Simulation summary

When the reaction O-H* + TaCl5 → O-TaCl4* + HCl (first ligand exchange) on amorphous Ta2O5 with a surface OH concentration of 4.7 per nm² (slab model with a 1.27 nm² lateral cell) is calculated with HSE06-D3(BJ)//r2SCAN+rVV10 (remark: r2SCAN+rVV10 missed its lab check on barriers; one patch of a glass that a learned potential made; other bonds change too), the reaction barrier, largest energy increase from a minimum to a saddle is 0.55 eV.
We ran optB88-vdW//rev-vdW-DF2 on the reaction Hf(CH3)(NH2)Cp2* → Hf(CH3)Cp2* + NH2* on Hf/N-terminated HfN(100) (remark: this method puts whole depositions too far uphill) and found that its ΔE_rxn (species adsorbed separately) is 0.43 eV.
When diffusion of the pair of substitutional Ti and a vacancy on Al sites along the coincidence interface of Al3Sc(111) with Ta-terminated WC-type TaN(0001) (commensurate 1:4 interface supercell, rotated 0°, TaN strained -1.6%/-1.6%) is calculated with RPBE (remark: the same calculation in r2SCAN missed its lab check; an idealized interface; not relaxed in its magnetic state), the E_segr vs the same defect in bulk Al3Sc (<0 = bound) is 0.23 eV.
When the etch step (*Ge)(*GeH)2GeI + I(g) → (*GeH)2GeI2 + *Ge• (I• breaking the Ge-Ge back bond) on Ge(110) capped by a monolayer of H, one on each topmost Ge (periodic surface cell, 1.36 nm² in area) is calculated with rev-vdW-DF2//r2SCAN+rVV10 (remark: not checked against measurements; without the halogen atom's spin-orbit coupling), the initial-state adsorption energy E_ads (negative values indicate binding) is -0.66 eV and the reaction energy from the separated reactants to the product is -0.72 eV.